First-principles data

MoN [P63/mmc], +1% uniaxial strain along [0001], other dimensions held by HSE12s → lowest optical phonon at the zone centre (negative if imaginary) 123.6 cm⁻¹
Co4ZrTaSi4 [Cmmm], +1.6% biaxial strain in the (001) plane by r2SCAN → lowest optical phonon at the zone centre (negative if imaginary) 98.54 cm⁻¹
orthorhombic Ba₃Sr₄O₇ [Immm, #71], -2.4% [001] uniaxial strain by PBEsol → lowest optical phonon at the zone centre (negative if imaginary) 35.90 cm⁻¹, mean electronic relative permittivity 4.086, long-wavelength refractive index (mean over directions) 2.021
orthorhombic ordered CdS₀.₅Te₀.₅ [Pmn2₁, #31] by LDA → lowest optical phonon at the zone centre (negative if imaginary) 25.49 cm⁻¹
monoclinic Pd₆AgAu₃Sn₂ [Cm, #8] by PBEsol → lowest optical phonon at the zone centre (negative if imaginary) 51.77 cm⁻¹
FeCo2Al4 [I4/mmm] by r2SCAN (remark: doubtful) → lowest optical phonon at the zone centre (negative if imaginary) 124.6 cm⁻¹
tetragonal YAlIn₂N₄ [P-42m, #111] by PET-OMat-S (machine-learned potential) → lowest optical phonon at the zone centre (negative if imaginary) 116.2 cm⁻¹
Ru7Pd [Im-3m] by PBEsol → lowest optical phonon at the zone centre (negative if imaginary) -265.9 cm⁻¹